First-principles data

Q: What does PET-OMat-S (machine-learned potential) give for MnOs6Ga6 [Immm] (remark: doubtful: it relaxed to a cell whose proportions differ from the given one's by over 8%)?
A: The Hill-averaged shear modulus G_H is 47.49 GPa, the isotropic Young's modulus in the Voigt–Reuss–Hill (VRH) scheme is 130.3 GPa, the ν (Hill average) is 0.372, the aggregate compressional wave velocity V_P is 4.263 km s⁻¹, the v_t (polycrystal) is 1.923 km s⁻¹ and the Debye temperature (elastic) is 255.9 K.

Q: What does DFT (LDA) give for HgZnSe2 [P63mc]?
A: The Hill-averaged shear modulus G_H is 20.37 GPa, the isotropic Young's modulus in the Voigt–Reuss–Hill (VRH) scheme is 55.08 GPa, the second-order elastic constant C11 is 86.08 GPa, the second-order elastic constant C12 is 49.64 GPa, the second-order elastic constant C13 is 44.31 GPa and the second-order elastic constant C33 is 110.9 GPa.

Task: estimate the PET-MAD-S 1.6 (machine-learned potential) result for chalcopyrite CdSiAs2 [I-42d].
Answer: Hill-averaged shear modulus G_H 34.00 GPa, isotropic Young's modulus in the Voigt–Reuss–Hill (VRH) scheme 86.63 GPa, second-order elastic constant C11 98.73 GPa, second-order elastic constant C12 47.99 GPa, second-order elastic constant C13 49.89 GPa and second-order elastic constant C33 83.22 GPa

Q: What does SevenNet-l3i5 (machine-learned potential) give for TaFeNi2 [P4/mmm]?
A: The Hill-averaged shear modulus G_H is 57.41 GPa, the isotropic Young's modulus in the Voigt–Reuss–Hill (VRH) scheme is 159.6 GPa, the second-order elastic constant C11 is 274.6 GPa, the second-order elastic constant C12 is 220.7 GPa, the second-order elastic constant C13 is 204.5 GPa and the second-order elastic constant C33 is 371.8 GPa.

Q: What does PET-OMat-S (machine-learned potential) give for Mg2BO3F [R-3c]?
A: The Hill-averaged shear modulus G_H is 20.19 GPa, the isotropic Young's modulus in the Voigt–Reuss–Hill (VRH) scheme is 55.53 GPa, the second-order elastic constant C11 is 153.4 GPa, the second-order elastic constant C12 is 62.72 GPa, the second-order elastic constant C13 is 48.73 GPa and the second-order elastic constant C33 is 80.35 GPa.

Task: estimate the MACE-MPA-0 (machine-learned potential) result for InAl3PAs3 [Pmm2].
Answer: Hill-averaged shear modulus G_H 32.65 GPa, isotropic Young's modulus in the Voigt–Reuss–Hill (VRH) scheme 85.70 GPa, ν (Hill average) 0.312, hardness (Vickers, empirical estimate) 4.930 GPa, aggregate compressional wave velocity V_P 5.537 km s⁻¹ and v_t (polycrystal) 2.892 km s⁻¹

Task: estimate the PET-MAD-S 1.6 (machine-learned potential) result for Sc3Ti3P2As3Sb [Cm].
Answer: Hill-averaged shear modulus G_H 60.94 GPa, isotropic Young's modulus in the Voigt–Reuss–Hill (VRH) scheme 150.7 GPa, ν (Hill average) 0.237, aggregate compressional wave velocity V_P 5.938 km s⁻¹, v_t (polycrystal) 3.488 km s⁻¹ and Debye temperature (elastic) 431.6 K

Task: estimate the PET-OMat-S (machine-learned potential) result for TiNb3Co7Al [R3m].
Answer: Hill-averaged shear modulus G_H 101.8 GPa, isotropic Young's modulus in the Voigt–Reuss–Hill (VRH) scheme 259.0 GPa, second-order elastic constant C11 346.0 GPa, second-order elastic constant C12 115.1 GPa, second-order elastic constant C13 111.8 GPa and second-order elastic constant C33 333.3 GPa

Task: estimate the r²SCAN+D3(BJ) result for Sb2SSeTe [C2/m].
Answer: Hill-averaged shear modulus G_H 20.35 GPa, isotropic Young's modulus in the Voigt–Reuss–Hill (VRH) scheme 50.49 GPa and ν (Hill average) 0.240

Q: What does DFT-PBEsol give for Hg4ZnSeTe4 [I-4m2]?
A: The Hill-averaged shear modulus G_H is 15.41 GPa, the isotropic Young's modulus in the Voigt–Reuss–Hill (VRH) scheme is 41.53 GPa, the second-order elastic constant C11 is 70.76 GPa, the second-order elastic constant C12 is 26.08 GPa, the second-order elastic constant C13 is 39.21 GPa and the second-order elastic constant C33 is 56.60 GPa.

Task: estimate the PET-OMat-S (machine-learned potential) result for Al4P2AsSb [P3m1].
Answer: Hill-averaged shear modulus G_H 35.49 GPa, isotropic Young's modulus in the Voigt–Reuss–Hill (VRH) scheme 90.21 GPa, second-order elastic constant C11 110.5 GPa, second-order elastic constant C12 42.07 GPa, second-order elastic constant C13 36.95 GPa and second-order elastic constant C33 139.7 GPa

Q: What does MACE-MPA-0 (machine-learned potential) give for Ti2Rh2GaAl [P-6m2]?
A: The Hill-averaged shear modulus G_H is 39.69 GPa, the isotropic Young's modulus in the Voigt–Reuss–Hill (VRH) scheme is 110.1 GPa, the second-order elastic constant C11 is 289.2 GPa, the second-order elastic constant C12 is 155.8 GPa, the second-order elastic constant C13 is 96.97 GPa and the second-order elastic constant C33 is 217.2 GPa.

Q: What does SevenNet-l3i5 (machine-learned potential) give for CdSc2Zr [P4/mmm]?
A: The Hill-averaged shear modulus G_H is 19.31 GPa, the isotropic Young's modulus in the Voigt–Reuss–Hill (VRH) scheme is 51.38 GPa, the second-order elastic constant C11 is 74.39 GPa, the second-order elastic constant C12 is 33.63 GPa, the second-order elastic constant C13 is 44.50 GPa and the second-order elastic constant C33 is 60.94 GPa.

Q: What does SG4 give for Cu2SnS2Te [Imm2]?
A: The Hill-averaged shear modulus G_H is 23.50 GPa, the isotropic Young's modulus in the Voigt–Reuss–Hill (VRH) scheme is 63.26 GPa, the ν (Hill average) is 0.346, the aggregate compressional wave velocity V_P is 4.248 km s⁻¹, the v_t (polycrystal) is 2.060 km s⁻¹ and the Debye temperature (elastic) is 246.4 K.

Task: estimate the SevenNet-l3i5 (machine-learned potential) result for HfTiPt10 [C2/m].
Answer: Hill-averaged shear modulus G_H 64.54 GPa, isotropic Young's modulus in the Voigt–Reuss–Hill (VRH) scheme 177.0 GPa, ν (Hill average) 0.371, aggregate compressional wave velocity V_P 4.067 km s⁻¹, v_t (polycrystal) 1.842 km s⁻¹ and Debye temperature (elastic) 246.2 K

Task: estimate the MACE-MPA-0 (machine-learned potential) result for Ta3MgN [Cmcm].
Answer: Hill-averaged shear modulus G_H 35.12 GPa, isotropic Young's modulus in the Voigt–Reuss–Hill (VRH) scheme 98.42 GPa, ν (Hill average) 0.401, aggregate compressional wave velocity V_P 4.154 km s⁻¹, v_t (polycrystal) 1.688 km s⁻¹ and Debye temperature (elastic) 227.4 K

Task: estimate the rigid-ion Morse (force field) result for Ba2Sc2O5 [P4/mmm].
Answer: Hill-averaged shear modulus G_H 48.05 GPa, isotropic Young's modulus in the Voigt–Reuss–Hill (VRH) scheme 125.9 GPa, second-order elastic constant C11 191.5 GPa, second-order elastic constant C12 142.1 GPa, second-order elastic constant C13 53.30 GPa and second-order elastic constant C33 151.6 GPa

Task: estimate the PET-OMat-S (machine-learned potential) result for LaPdIn2Si [I4mm].
Answer: Hill-averaged shear modulus G_H 37.88 GPa, isotropic Young's modulus in the Voigt–Reuss–Hill (VRH) scheme 97.95 GPa, second-order elastic constant C11 118.7 GPa, second-order elastic constant C12 50.44 GPa, second-order elastic constant C13 60.32 GPa and second-order elastic constant C33 132.9 GPa

Q: What does SevenNet-l3i5 (machine-learned potential) give for BaLaTi2N5 [P4/mmm] (at the lattice parameters of BaLaTi2O5)?
A: The Hill-averaged shear modulus G_H is 63.40 GPa, the isotropic Young's modulus in the Voigt–Reuss–Hill (VRH) scheme is 168.7 GPa, the second-order elastic constant C11 is 258.8 GPa, the second-order elastic constant C12 is 142.3 GPa, the second-order elastic constant C13 is 134.0 GPa and the second-order elastic constant C33 is 184.7 GPa.

Q: What does PET-MAD-S 1.6 (machine-learned potential) give for KLiZnS2 [I-4m2] (at the lattice parameters of RbLiZnS2)?
A: The Hill-averaged shear modulus G_H is 12.63 GPa, the isotropic Young's modulus in the Voigt–Reuss–Hill (VRH) scheme is 32.42 GPa, the second-order elastic constant C11 is 76.20 GPa, the second-order elastic constant C12 is 0.11 GPa, the second-order elastic constant C13 is 7.61 GPa and the second-order elastic constant C33 is 45.68 GPa.

Q: What does SevenNet-0 (machine-learned potential) give for HfWO5 [C2/m] (Cm configuration, 86% heteroatomic pairs)?
A: The Hill-averaged shear modulus G_H is 65.28 GPa, the isotropic Young's modulus in the Voigt–Reuss–Hill (VRH) scheme is 175.5 GPa, the maximum zone-centre vibrational frequency of the computational cell is 931.5 1/cm, the energy difference ΔE with respect to the Pm ordered configuration is -85.66 meV/atom, the ν (Hill average) is 0.344 and the aggregate compressional wave velocity V_P is 6.161 km s⁻¹.

Q: What does MACE-MPA-0 (machine-learned potential) give for Zn5NiSe8 [F-43m]?
A: The Hill-averaged shear modulus G_H is 14.39 GPa, the isotropic Young's modulus in the Voigt–Reuss–Hill (VRH) scheme is 40.05 GPa, the second-order elastic constant C11 is 76.75 GPa, the second-order elastic constant C12 is 53.51 GPa, the second-order elastic constant C44 is 16.61 GPa and the ν (Hill average) is 0.391.

Task: estimate the DFT-PBEsol result for BeMg3S4 [P-43m].
Answer: Hill-averaged shear modulus G_H 24.36 GPa, isotropic Young's modulus in the Voigt–Reuss–Hill (VRH) scheme 65.10 GPa, second-order elastic constant C11 86.26 GPa, second-order elastic constant C12 56.25 GPa and second-order elastic constant C44 33.71 GPa

Task: estimate the MACE-MPA-0 (machine-learned potential) result for Ti4Si3O [Cmmm].
Answer: Hill-averaged shear modulus G_H 29.09 GPa, isotropic Young's modulus in the Voigt–Reuss–Hill (VRH) scheme 80.93 GPa, ν (Hill average) 0.391, aggregate compressional wave velocity V_P 6.178 km s⁻¹, v_t (polycrystal) 2.612 km s⁻¹ and Debye temperature (elastic) 363.1 K